DFT results

DFT (r2SCAN) run on Y3P2S (space group P-3m1, No. 164) finished: phosphorus electric field gradient (V_zz) = 0.57 ×10²¹ V/m², EFG asymmetry (P) = 0.00, sulfur electric field gradient (V_zz) = -1.07 ×10²¹ V/m², EFG asymmetry (S) = 0.00, absolute value of the nuclear quadrupole coupling constant of sulfur = 1.80 MHz, highest S NQR frequency = 0.901 MHz
DFT (r2SCAN) run on Zr3C (space group Immm, No. 71) finished: carbon electric field gradient (V_zz) = 0.27 ×10²¹ V/m², EFG asymmetry (C) = 0.79